Simulation summary

an O vacancy near the interface of HfSiO4 on Si(001) (1.2 Å into the amorphous HfSiO4 from interface 2, the lower (001) face of Si against HfSiO4, at a site bonded to 1 Hf + 1 Si) was studied in HISS (remark: one site in one model; one charge is only metastable; the same calculation in HSE06 missed its lab check), where its ε(+1/0) − E_VBM, Si equals -0.10 eV.
an ordinary Si–Si bond with additional Cl in the vicinity of the interface of SiO2 with (001) silicon (model 2) (1.9 Å from interface 1 on the Si side) was studied in DFT (r2SCAN) (remark: one site in one model; the passivant doesn't stay bonded at the defect; the defect moves or rebonds away from this site; its rebonding leaves an atom further out short of a bond; the same calculation in HSE06 missed its lab check), where its ε(0/-1) − E_VBM, Si equals 0.32 eV.
Within hybrid DFT (HSE06), a regular Si-Si bond with added 2 F near the interface of Si4O5N2 on Si(001) (0.1 Å into the amorphous Si4O5N2 from interface 2) (remark: one site in one model; one charge is only metastable; this method missed its lab check) is found to have an ε(+2/0) − E_VBM, Si of -0.50 eV.